Computed values

| Compound | Space group | Theory | Remark | Result |
|---|---|---|---|---|
| FeAlGe | I4mm | DFT (PBEsol) | - | relative energy vs. the P4/nmm polymorph 67.33 meV/atom; ν_VRH 0.268; aggregate compressional wave velocity V_P 6.288 km/s; shear sound speed (polycrystalline) 3.543 km/s; elastic-constant Debye temperature T_D 500.8 K |
| CoNiCu | I4mm | DFT-LDA | doubtful: it includes the strain energy of another functional's geometry | relative energy vs. the P4/nmm polymorph 56.24 meV/atom |
| WC | P2₁3 | HSE06 hybrid DFT | doubtful: it includes the strain energy of another functional's geometry | relative energy vs. the P4/nmm polymorph 531.6 meV/atom |